Calculated properties

Formula; Symmetry; Functional; DOS near EF (about ±0.4 eV) [states/eV per atom]
Co-Au-Al compound CoAu3Al6; P3m1; HSE12s; 0.173